DFT results

Compound; Space group; System; Method; Remark; Result
Cu4Pt3; I4/mmm; -; PBEsol; -; lowest Γ-point phonon frequency excluding acoustic modes (imaginary reported as negative) 61.73 cm^-1
Cr3Si; Pm-3n; -; HISS; -; density of states within about 0.4 eV of the Fermi energy 0.433 states/eV per atom
Cd4S5Te2Zn3; R3m; neutral missing S atom (v_S) (site 3 of 5), 42-atom supercell, referenced to the pure elements; PBEsol; -; formation energy E_f 2.7 eV
AlBaPdZn; R3m; -; HSE06; -; density of states within about 0.4 eV of the Fermi energy 0.580 states/eV per atom
AlFNaO4P; C2/c; neutral missing F atom (v_F), 48-atom supercell, referenced to the pure elements; SevenNet-l3i5 (machine-learned potential); -; formation energy E_f 5.7 eV
ordered CdS0.5Se0.5; Pmm2; -; PBEsol; -; "a-axis length 4.214 Å; b-axis lattice constant 12.67 Å; c-axis length 5.947 Å"
Al6NiRu3; Amm2; (010) surface, 4.3 Å thick film; LDA; doubtful: it includes the strain energy of another functional's geometry; γ_surf 2.3 J/m2
AlCoHfRu; F-43m; -; PBEsol; -; lowest Γ-point phonon frequency excluding acoustic modes (imaginary reported as negative) 197.5 cm^-1